Simulation summary

compound & symmetry & theory & result \\
\hline
C10H20O4 & P-1 & r2SCAN+rVV10 & effective electron mass at 2° to the a* axis 0.83 m_0; electron effective mass m$_e$* (2° off the b-axis) 2.4 m_0 \\
trigonal Ra$_3$ZnNb$_2$O$_9$ & P$\bar{3}$m1 & DFT-r2SCAN & cell volume per atom 14.3 Å3/atom \\
tetragonal Sc$_2$TiN$_3$ & I4/mmm & DFT-r2SCAN & modulus of elasticity in shear 184 GPa; E-modulus 437 GPa; Poisson ratio (ν) 0.19; density ρ 4.67 g cm⁻³; K 235 GPa; A^U 0.00 \\
C9H6O8Pb2 & P-1 & r2SCAN+rVV10 & mean Bader basin volume V$_{Bader}$ of Pb 23.4 Å3; mean Bader basin volume V$_{Bader}$ of H 3.7 Å3; mean Bader basin volume V$_{Bader}$ of C 8.1 Å3; mean Bader basin volume V$_{Bader}$ of O 15.4 Å3 \\
Ba2Pd4ZnSb3 & P-4m2 & DFT-r2SCAN & interband ε$_2$ at 3 eV 6.7; interband ε$_2$ at 5 eV 6.4 \\
Hf3MoMn8 & P1 & DFT-r2SCAN & elastic modulus c$_{44}$ 89.1 GPa; elastic modulus c$_{55}$ 85.7 GPa; elastic modulus c$_{66}$ 96.6 GPa; elastic modulus c$_{14}$ -6.0 GPa; elastic modulus c$_{15}$ 0.2 GPa; elastic modulus c$_{16}$ 3.0 GPa \\
YMg7 & I4/mmm & DFT-r2SCAN & average net Bader charge per Y atom 0.99 e; average net Bader charge per Mg atom -0.14 e \\
rhombohedral Mg$_4$ZnSn & R$\bar{3}$m & DFT-r2SCAN & intensity reflection coefficient at 450 nm 63 %; intensity reflection coefficient at 550 nm 44 %; intensity reflection coefficient at 633 nm 28 %; intensity reflection coefficient at 650 nm 26 % \\
trigonal BiAlSbO$_6$ & P$\bar{3}$1c & DFT-r2SCAN & DOS(E$_F$) 0.24 per eV per atom \\
Pt3AlO8 & R-3m & r2SCAN+rVV10 & modulus of elasticity in shear 48.1 GPa; E-modulus 122 GPa; Poisson ratio (ν) 0.27; density ρ 8.99 g cm⁻³; K 54.2 GPa; A^U 8.5 \\
orthorhombic TaRuZn & Cmcm & DFT-r2SCAN & resistivity × MFP, worst axis 30.1 ×10⁻¹⁶ Ω m² \\
monoclinic La$_2$ScCrS$_6$ & P2$_1$/c & DFT-r2SCAN & elastic modulus c$_{11}$ 108 GPa; elastic modulus c$_{12}$ 69.7 GPa; elastic modulus c$_{13}$ 51.9 GPa; elastic modulus c$_{22}$ 139 GPa; elastic modulus c$_{23}$ 55.2 GPa; elastic modulus c$_{33}$ 154 GPa \\
orthorhombic NiCu$_4$Sn & Pmmn & DFT-r2SCAN & interband ε$_2$ at 0.5 eV 79; interband ε$_2$ at 0.75 eV 35; interband ε$_2$ at 1 eV 21; interband ε$_2$ at 1.25 eV 17; interband ε$_2$ at 1.5 eV 17; interband ε$_2$ at 2 eV 16 \\
orthorhombic CuSi$_3$P$_4$ & Fmm2 & DFT-r2SCAN & mean Bader basin volume V$_{Bader}$ of Cu 13.9 Å3; mean Bader basin volume V$_{Bader}$ of Si 9.8 Å3; mean Bader basin volume V$_{Bader}$ of P 25.0 Å3 \\
Mg3Pt12Al & P4/mmm & DFT-r2SCAN & optical dielectric constant (real part, 633 nm) -0.92; dielectric loss factor ε″ at 633 nm wavelength 28 \\
tetragonal LiAg$_2$AsSe$_4$ & I$\bar{4}$ & r2SCAN+rVV10 & m$_n$* parallel to the (001) plane 0.33 m_0; m$_e$* along c 0.36 m_0 \\